DFT results

According to rev-vdW-DF2, the band of the bend of SiH bonded to Ge and two Si (2 modes per cell) at the reacting site after the step H* + H* → H2(g) (at two bonded surface atoms (Ge-H and Ge-H)) on Si(110):H (lateral cell size 1.3 nm²) (remark: not checked against measurements; the product may have lower forms) has an IR intensity per cell from the dynamic dipole normal to the surface of 1.1 km/mol.

At the DFT (PBEsol) level, the band of the antisymmetric C-H stretch of CH3 bonded to N (the higher in wavenumber of 2 such; 2 modes per cell) at the reacting site after the step N-H* + Hf(NEtMe)4 → N-Hf(NEtMe)3* + HNEtMe on α-cristobalite SiO2(101) with 4.9 NH2 per nm² (1.6 nm² cell) (remark: not checked against measurements; one of several forms of this termination; the product may have lower forms; rough, from few k-points) shows an IR band intensity per simulation cell (sum over both field directions parallel to the surface) of 30 km/mol.

According to r2SCAN+rVV10, the band of the Si-N stretch of NH2 bonded to Si (mixed with the motion of the slab's own bonds; one mode per cell) at the reacting site after the step N-H* + SiMe2(NMe2)2 → N-SiMe(NMe2)2* + CH4 on β-Si3N4(0001) with NH2 and NH coverages of 6.0 and 6.0 nm⁻² (lateral cell size 1.5 nm²) (remark: not checked against measurements; the product may have lower forms) has an IR intensity per cell from the dynamic dipole normal to the surface of 12 km/mol.

At the rev-vdW-DF2 level, the band of the N-C stretch of CH3 bonded to N (mixed with the N-C stretch of CH2 bonded to C and N; skeletal bend at Hf bonded to five N; the highest in wavenumber of 3 such; one mode per cell) at the reacting site after the step N-H* + Hf(NEtMe)4 → N-Hf(NEtMe)3* + HNEtMe on AlN(10-10) passivated with one NH2 group on every outermost Al and one H atom on every outermost N (lateral cell size 0.9 nm²) (remark: not checked against measurements; the product may have lower forms) shows an IR intensity per cell from the dynamic dipole normal to the surface of 1.8 km/mol.

At the rev-vdW-DF2 level, the band of the skeletal bend at CH bonded to two C and Hf (mixed with the skeletal bend at Hf bonded to six C and four O; bend of CH bonded to two C and Hf; the higher in wavenumber of 2 such; one mode per cell) at the reacting site after the step O-H* + Hf(MeCp)2Me(OMe) → O-Hf(MeCp)2(OMe)* + CH4 on α-Al2O3(0001) (hydroxylated, bridging OH: 15.3 nm⁻²) (lateral cell size 1.4 nm²) (remark: not checked against measurements; the product may have lower forms) shows an IR intensity per cell from the dynamic dipole normal to the surface of 0.4 km/mol.